Computed values

pseudobrookite Ga₂TiO₅; r2SCAN; shear modulus: 72 GPa; Young's modulus of elasticity: 193 GPa
cubic CdZrF₆ (Fm3̄m, no. 225); r2SCAN; shear modulus: 23 GPa; Young's modulus of elasticity: 64 GPa